At the DD-PBE0 on HSE06 geometries level, B in an interstitial position in quartz (silicon dioxide) in P3₂21 (charge +2, spin 1/2, about C1 symmetry, nucleus: O with 1 B at 1.54 Å and 2 Si at 1.71 to 1.76 Å, 1.54 Å from the atom with the most spin) (remark: this charge is never the stable one) shows an isotropic ¹⁷O hyperfine coupling a of -31.4 MHz, an axial ¹⁷O hyperfine coupling b (A∥ = a + 2b) of -6.22 MHz, a quadrupole coupling eQVzz/h of ¹⁷O of 6.52 MHz and a net spin on the atom (in its Voronoi cell) of 0.039 electrons.

According to r2SCAN, a vacancy of Ca next to a vacancy of F in CaF2 in Fm-3m (in its lowest form at each charge) (remark: the supercell may bias an open shell's anisotropy; not checked against measurements) has a slope of the formation energy with tensile biaxial strain in the (001) plane (charge 0, minimum over orientations) of -88 meV/%, a slope of the formation energy with tensile biaxial strain in the (001) plane (charge 0, maximum over orientations) of -3 meV/%, a slope of the formation energy with tensile strain under uniaxial stress along [110] (charge 0, minimum over orientations) of -38 meV/% and a slope of the formation energy with tensile strain under uniaxial stress along [110] (charge 0, maximum over orientations) of 10 meV/%.

According to HSE06 on r2SCAN+rVV10 geometries, anatase-phase TiO₂ doped with 1 Ti-site and 1 interstitial Mg per 8-formula-unit cell (lowest arrangement found, stress-free) (remark: the same calculation in r2SCAN+rVV10 missed its lab check; these methods wrongly put other TiO2 phases below rutile) has an energy relative to the rutile phase of -44.9 meV per formula unit.

According to ωB97M-V//ωB97X-D3(BJ), gas-phase H⁻ elimination from SnH₂(NH₃)⁻ (a complex of weakly interacting fragments) to form SnH(NH₃) (remark: not checked against measurements) has a dissociation energy at 0 K of 2.57 eV.